crystal; case; theory; remark; passivation reaction energy (negative if exothermic) exchanging atoms with F2 molecules (Fermi level at mid-gap of amorphous InGaZnO4) [eV]; passivation reaction energy (negative if exothermic) from HF, releasing 1/2 H2 (Fermi level at mid-gap of amorphous InGaZnO4) [eV]
near-interfacial V_O defect with one F atom added, a-SiO2 on a-InGaZnO4; 0.7 Å into the a-InGaZnO4 from interface 2; r²SCAN; "one site in one model; a lower structure may be missing; not checked against measurements"; -3.47; -0.65